Mg4SSe2Te (space group P-4m2, No. 115), holes by r²SCAN+SOC => thermopower at 300 K for a doping level of 1e+18 cm⁻³ 657 μV K⁻¹, thermopower at 300 K for a doping level of 1e+19 cm⁻³ 459 μV K⁻¹, thermopower at 300 K for a doping level of 1e+20 cm⁻³ 263 μV K⁻¹, thermopower at 300 K for a doping level of 1e+21 cm⁻³ 82 μV K⁻¹
kravtsovite (Ag2PdS), electrons by r²SCAN+SOC (remark: The undoped crystal's own electrons and holes change the coefficient by 10 μV/K or more up to 10²¹ per cm³ at 300 K, up to 10²¹ at 600 K and up to 10²¹ at 900 K, and the second set's often at heavier doping and lower temperature too. Those values hang on the overlap, and on giving electrons and holes the same relaxation time. r2SCAN can close a real gap. HSE06 gives these bands no gap) => thermopower at 300 K for a doping level of 1e+18 cm⁻³ -1 μV K⁻¹, thermopower at 300 K for a doping level of 1e+19 cm⁻³ -1 μV K⁻¹, thermopower at 300 K for a doping level of 1e+20 cm⁻³ -1 μV K⁻¹, thermopower at 300 K for a doping level of 1e+21 cm⁻³ -3 μV K⁻¹
MgTe4Y2 (space group C2/m, No. 12), holes by HSE06+SOC => thermopower at 300 K for a doping level of 1e+18 cm⁻³ 403 μV K⁻¹, thermopower at 300 K for a doping level of 1e+19 cm⁻³ 222 μV K⁻¹, thermopower at 300 K for a doping level of 1e+20 cm⁻³ 105 μV K⁻¹, thermopower at 300 K for a doping level of 1e+21 cm⁻³ 30 μV K⁻¹
Be2K2Na4O5 (space group P42/mnm, No. 136), electrons by HSE06+SOC => thermopower at 300 K for a doping level of 1e+18 cm⁻³ -390 μV K⁻¹, thermopower at 300 K for a doping level of 1e+19 cm⁻³ -200 μV K⁻¹, thermopower at 300 K for a doping level of 1e+20 cm⁻³ -62 μV K⁻¹
BHNa2O3 (space group Pnma, No. 62), electrons by HSE06+SOC => thermopower at 300 K for a doping level of 1e+18 cm⁻³ -410 μV K⁻¹, thermopower at 300 K for a doping level of 1e+19 cm⁻³ -219 μV K⁻¹, thermopower at 300 K for a doping level of 1e+20 cm⁻³ -71 μV K⁻¹
baddeleyite-type tantalum oxynitride, holes by HSE06+SOC => thermopower at 300 K for a doping level of 1e+18 cm⁻³ 690 μV K⁻¹, thermopower at 300 K for a doping level of 1e+19 cm⁻³ 492 μV K⁻¹, thermopower at 300 K for a doping level of 1e+20 cm⁻³ 299 μV K⁻¹, thermopower at 300 K for a doping level of 1e+21 cm⁻³ 137 μV K⁻¹
CaF6MgZn (space group P-31c, No. 163), holes by r²SCAN+SOC (remark: The holes are so heavy that they may hop rather than move in bands, which the calculation assumes) => thermopower at 300 K for a doping level of 1e+18 cm⁻³ 830 μV K⁻¹, thermopower at 300 K for a doping level of 1e+19 cm⁻³ 632 μV K⁻¹, thermopower at 300 K for a doping level of 1e+20 cm⁻³ 434 μV K⁻¹, thermopower at 300 K for a doping level of 1e+21 cm⁻³ 238 μV K⁻¹
In2SiTe6 (space group C2/c, No. 15), holes by HSE06+SOC => thermopower at 300 K for a doping level of 1e+18 cm⁻³ 630 μV K⁻¹, thermopower at 300 K for a doping level of 1e+19 cm⁻³ 432 μV K⁻¹, thermopower at 300 K for a doping level of 1e+20 cm⁻³ 241 μV K⁻¹, thermopower at 300 K for a doping level of 1e+21 cm⁻³ 66 μV K⁻¹
CuO3Ta (space group Pnma, No. 62), electrons by r²SCAN+SOC (remark: The undoped crystal's own electrons and holes change the coefficient by 10 μV/K or more up to 10¹⁹ per cm³ at 900 K, and the second set's often at heavier doping and lower temperature too. Those values hang on the gap, and on giving electrons and holes the same relaxation time. r2SCAN usually makes a gap too narrow. HSE06 gives these bands a gap of 2.03 eV) => thermopower at 300 K for a doping level of 1e+18 cm⁻³ -559 μV K⁻¹, thermopower at 300 K for a doping level of 1e+19 cm⁻³ -369 μV K⁻¹, thermopower at 300 K for a doping level of 1e+20 cm⁻³ -217 μV K⁻¹, thermopower at 300 K for a doping level of 1e+21 cm⁻³ -87 μV K⁻¹
AsF6In (space group R-3, No. 148), holes by r²SCAN+SOC (remark: The holes are so heavy that they may hop rather than move in bands, which the calculation assumes) => thermopower at 300 K for a doping level of 1e+18 cm⁻³ 793 μV K⁻¹, thermopower at 300 K for a doping level of 1e+19 cm⁻³ 594 μV K⁻¹, thermopower at 300 K for a doping level of 1e+20 cm⁻³ 396 μV K⁻¹, thermopower at 300 K for a doping level of 1e+21 cm⁻³ 198 μV K⁻¹
BaLa2MgO5 (space group Immm, No. 71), electrons by HSE06+SOC => thermopower at 300 K for a doping level of 1e+18 cm⁻³ -494 μV K⁻¹, thermopower at 300 K for a doping level of 1e+19 cm⁻³ -298 μV K⁻¹, thermopower at 300 K for a doping level of 1e+20 cm⁻³ -128 μV K⁻¹, thermopower at 300 K for a doping level of 1e+21 cm⁻³ -40 μV K⁻¹
BaPdSi (space group P213, No. 198), electrons by HSE06+SOC => thermopower at 300 K for a doping level of 1e+18 cm⁻³ 8 μV K⁻¹, thermopower at 300 K for a doping level of 1e+19 cm⁻³ 8 μV K⁻¹, thermopower at 300 K for a doping level of 1e+20 cm⁻³ 8 μV K⁻¹, thermopower at 300 K for a doping level of 1e+21 cm⁻³ 6 μV K⁻¹
PtS4Sn (space group P2/m, No. 10), electrons by r²SCAN+SOC (remark: The undoped crystal's own electrons and holes change the coefficient by 10 μV/K or more up to 10¹⁸ per cm³ at 900 K, and the second set's often at heavier doping and lower temperature too. Those values hang on the gap, and on giving electrons and holes the same relaxation time. r2SCAN usually makes a gap too narrow. HSE06 gives these bands a gap of 1.82 eV) => thermopower at 300 K for a doping level of 1e+18 cm⁻³ -558 μV K⁻¹, thermopower at 300 K for a doping level of 1e+19 cm⁻³ -362 μV K⁻¹, thermopower at 300 K for a doping level of 1e+20 cm⁻³ -182 μV K⁻¹, thermopower at 300 K for a doping level of 1e+21 cm⁻³ -78 μV K⁻¹
strontium scandate (space group Cmcm, No. 63), electrons by r²SCAN+SOC => thermopower at 300 K for a doping level of 1e+18 cm⁻³ -474 μV K⁻¹, thermopower at 300 K for a doping level of 1e+19 cm⁻³ -279 μV K⁻¹, thermopower at 300 K for a doping level of 1e+20 cm⁻³ -110 μV K⁻¹, thermopower at 300 K for a doping level of 1e+21 cm⁻³ -29 μV K⁻¹
AuBa2LaO6 (space group Fm-3m, No. 225), electrons by r²SCAN+SOC => thermopower at 300 K for a doping level of 1e+18 cm⁻³ -628 μV K⁻¹, thermopower at 300 K for a doping level of 1e+19 cm⁻³ -430 μV K⁻¹, thermopower at 300 K for a doping level of 1e+20 cm⁻³ -232 μV K⁻¹, thermopower at 300 K for a doping level of 1e+21 cm⁻³ -54 μV K⁻¹
Ca2O3Sr (space group P-3m1, No. 164), holes by HSE06+SOC => thermopower at 300 K for a doping level of 1e+18 cm⁻³ 643 μV K⁻¹, thermopower at 300 K for a doping level of 1e+19 cm⁻³ 446 μV K⁻¹, thermopower at 300 K for a doping level of 1e+20 cm⁻³ 257 μV K⁻¹, thermopower at 300 K for a doping level of 1e+21 cm⁻³ 104 μV K⁻¹
lithium tetraborate (space group I41cd, No. 110), holes by HSE06+SOC (remark: The holes are so heavy that they may hop rather than move in bands, which the calculation assumes) => thermopower at 300 K for a doping level of 1e+18 cm⁻³ 766 μV K⁻¹, thermopower at 300 K for a doping level of 1e+19 cm⁻³ 568 μV K⁻¹, thermopower at 300 K for a doping level of 1e+20 cm⁻³ 370 μV K⁻¹, thermopower at 300 K for a doping level of 1e+21 cm⁻³ 171 μV K⁻¹
BiInSe3 (space group Cmc21), electrons by HSE06+SOC => thermopower at 300 K for a doping level of 1e+18 cm⁻³ -326 μV K⁻¹, thermopower at 300 K for a doping level of 1e+19 cm⁻³ -150 μV K⁻¹, thermopower at 300 K for a doping level of 1e+20 cm⁻³ -69 μV K⁻¹, thermopower at 300 K for a doping level of 1e+21 cm⁻³ -35 μV K⁻¹
Ba2Br2O (space group Ibam, No. 72), electrons by r²SCAN+SOC => thermopower at 300 K for a doping level of 1e+18 cm⁻³ -427 μV K⁻¹, thermopower at 300 K for a doping level of 1e+19 cm⁻³ -234 μV K⁻¹, thermopower at 300 K for a doping level of 1e+20 cm⁻³ -80 μV K⁻¹
AsRhS (space group Pca21, No. 29), holes by HSE06+SOC => thermopower at 300 K for a doping level of 1e+18 cm⁻³ 584 μV K⁻¹, thermopower at 300 K for a doping level of 1e+19 cm⁻³ 387 μV K⁻¹, thermopower at 300 K for a doping level of 1e+20 cm⁻³ 203 μV K⁻¹, thermopower at 300 K for a doping level of 1e+21 cm⁻³ 62 μV K⁻¹
Ag2GaAlS4 (space group I-4), electrons by HSE06+SOC => thermopower at 300 K for a doping level of 1e+18 cm⁻³ -301 μV K⁻¹, thermopower at 300 K for a doping level of 1e+19 cm⁻³ -126 μV K⁻¹, thermopower at 300 K for a doping level of 1e+20 cm⁻³ -33 μV K⁻¹
F6InKRb2 (space group P21/c, No. 14), holes by r²SCAN+SOC (remark: The holes are so heavy that they may hop rather than move in bands, which the calculation assumes) => thermopower at 300 K for a doping level of 1e+18 cm⁻³ 827 μV K⁻¹, thermopower at 300 K for a doping level of 1e+19 cm⁻³ 628 μV K⁻¹, thermopower at 300 K for a doping level of 1e+20 cm⁻³ 430 μV K⁻¹, thermopower at 300 K for a doping level of 1e+21 cm⁻³ 231 μV K⁻¹
Na2HPO4·H2O (space group P-1, No. 2), holes by HSE06+SOC (remark: The holes are so heavy that they may hop rather than move in bands, which the calculation assumes) => thermopower at 300 K for a doping level of 1e+18 cm⁻³ 808 μV K⁻¹, thermopower at 300 K for a doping level of 1e+19 cm⁻³ 609 μV K⁻¹, thermopower at 300 K for a doping level of 1e+20 cm⁻³ 411 μV K⁻¹, thermopower at 300 K for a doping level of 1e+21 cm⁻³ 210 μV K⁻¹
GeSe (space group R-3m), holes by HSE06+SOC => thermopower at 300 K for a doping level of 1e+18 cm⁻³ 292 μV K⁻¹, thermopower at 300 K for a doping level of 1e+19 cm⁻³ 252 μV K⁻¹, thermopower at 300 K for a doping level of 1e+20 cm⁻³ 82 μV K⁻¹